Simulation summary

PBEsol ΔSCF on r2SCAN+rVV10 geometries run on dried amorphous SiO2, with strained, exposed Si and 1.4 free OH per nm², C atom (in C4F6; bonded to F and 2 C, and to Si of the surface) of reacted hexafluorobutadiene (inserted into a surface Si-O bond), coverage 0.69 per nm² (remark: its lab check passed, but had no case like this; one small patch, and a learned potential made the glass; the surface is metastable, as it has a lower form; other products may be lower) finished: C 1s XPS peak position on a binding-energy scale zeroed at the adsorbate-free surface's vacuum level and calibrated with one measured line = 293.29 eV